We ran rev-vdW-DF2 on a van der Waals heterostructure of monolayer MoSe2 on polar monolayer In2S3 (α-In2Se3 structure) (2×2 on √3×√3 cells, rotated by 30°, the polar layer strained to fit, as the polar layer's dipole switches from away from MoSe2 to toward it) (remark: not checked against measurements; rough, as the gap is nearly or fully closed; sensitive to the choice of valence shells) and found that its ΔE is 1.13 meV/Å².
We ran ωB97X-D3(BJ) on the transition state of the gas-phase ligand exchange NbCp(CO)4 + AlH3 → NbH(CO)4 + AlH2Cp (singlet path, step 1 of 2) and found that its Nb–C distance (bond broken in the reaction) is 2.48 Å, its Nb-C Mayer bond order (bond broken by the reaction) is 1.27, its Al–H distance (bond broken in the reaction) is 1.62 Å, its Al-H Mayer bond order (bond broken by the reaction) is 0.69, its Nb-H bond distance (bond that forms during the reaction) is 2.26 Å and its niobium-hydrogen bond order from Mayer analysis for the bond that the reaction forms is 0.20.